DFT results

DFT (LDA) run on theta-Ni2Si (P63/mmc) (remark: doubtful: it includes the strain energy of another functional's geometry) finished: energy of formation = -0.6 eV/atom; vs measured: Ni2Si (Pnma): formation enthalpy = -144 kJ/mol (298 K)
DFT-PBEsol run on Al₂PAs (P3m1), sheared by +2.4% between the [0001] and [11̄00] axes finished: theoretical smallest direct gap = 1.781 eV
GFN1-xTB (tight binding) run on ZrPt2Se6 (P-3m1), -1.2% biaxial strain in the (0001) plane (remark: doubtful: it relaxed to a cell whose proportions differ from the given one's by over 8%) finished: volume = 20 Å³/atom
DFT-PBE run on BaPbSn₂O₆ (Amm2), -0.8% (001) biaxial strain finished: theoretical smallest direct gap = 1.423 eV
DFT-PBEsol run on RbMg₂AsSe (I4̄m2), -1% (001) biaxial strain (remark: without LO-TO splitting) finished: top optical phonon = 321 cm-1
revPBE run on delafossite CuInO2 (R-3m) finished: theoretical band gap = 0.2 eV
MACE-MPA-0 (machine-learned potential) run on Ta₃Ti₂C₅ (C2/m), +0.75% axial strain in the [010] direction finished: volume = 11 Å³/atom
DFT-PBEsol run on InGa₅As₆ (P3m1), -1% axial strain in the [0001] direction finished: lowest optical phonon at the zone centre (negative if imaginary) = 32.90 cm⁻¹
DFT-r2SCAN run on MgZn₃S₂Te₂ (P3m1) finished: energy of formation = -0.9 eV/atom
DFT-r2SCAN run on Mg₃Cu₂O₄Cl₂ (I4/mmm) finished: volume = 13 Å³/atom
SCAN run on CuAu-ordered GaAlAs₂ (P4̄m2) finished: theoretical smallest direct gap = 1.416 eV
MS2 run on Ge3N4 (I-43d) (remark: doubtful: it includes the strain energy of another functional's geometry) finished: energy relative to the P31c structure = 52.12 meV/atom